PBEsol run on NaScBi2O6 (#146) (remark: doubtful) finished: mean electronic dielectric constant ε∞ = 6.864, n∞ (orientational average) = 2.620
LDA+U run on CuAl2Se3Br (#8) finished: mean electronic dielectric constant ε∞ = 5.872, n∞ (orientational average) = 2.423
r2SCAN+D3(BJ)-ATM run on NaBiHf2O6 (R3), +1% uniaxial strain along [11-20] finished: mean electronic dielectric constant ε∞ = 4.609, n∞ (orientational average) = 2.147
EV93 run on Nb2MoO8 (#1) finished: mean electronic dielectric constant ε∞ = 5.124, n∞ (orientational average) = 2.264
PBEsol run on MgZn2Se3 (#36) finished: mean electronic dielectric constant ε∞ = 6.268, n∞ (orientational average) = 2.503
HLE16 run on mazorite (Ba3P2O8) finished: mean electronic dielectric constant ε∞ = 2.801, n∞ (orientational average) = 1.674, birefringence n∥ − n⊥ relative to the optic axis = -0.004; vs lab value: refractive index = 1.514 (at 589 nm, least principal value)
r2SCAN+D3(BJ)-ATM run on CsGaS2 (#5), keeping the CsGaSe2 lattice finished: mean electronic dielectric constant ε∞ = 3.041, n∞ (orientational average) = 1.744
EV93 run on MgAsPN4 (#9) finished: mean electronic dielectric constant ε∞ = 4.244, n∞ (orientational average) = 2.060